1. ZrVGe in I4/mmm: r2SCAN meta-GGA largest atomic moment 1.26 μB, magnetisation 0.00 T, size of the spin polarisation at Fermi level 0.00 %, lead of parallel spins over the best other order -48 meV per magnetic atom
2. spinel CdSc2Se4: r2SCAN+rVV10 bulk modulus 67 GPa
3. Sc2BiSe in #166: r2SCAN meta-GGA density 6.66 g/cm³, energy above competing phases 53 meV/atom, cohesive energy 4.50 eV/atom, states at Fermi level 0.52 per eV per atom
4. ZnIn2GeN4 in #121, Li incorporated on the Zn sublattice (Li_Zn): the study of a defect (r2SCAN, against HSE06's band edges, with one trapped carrier's self-interaction removed) defect's formation energy in mid-gap, under the growth that favours it 1.40 eV